{"compound": "hydroxylated monoclinic ZrO2(-111), with 4.5 bridging OH per nm²", "system": "ordered monolayer of the silanetriol C12H28O3Si (O-H* + R-Si(OH)3 → O-Si(OH)2R* + H2O, R = dodecyl), 2.25 molecules per nm², 1 per cell", "method": "optB88-vdW on rev-vdW-DF2 geometries", "remark": "not checked against measurements; the silanes aren't cross-linked; protons moved, so the layer isn't quite the equation's product; includes a rearrangement of the surface", "reaction energy per molecule (from the uncoated surface and the gas, negative if favourable) [eV]": -2.77}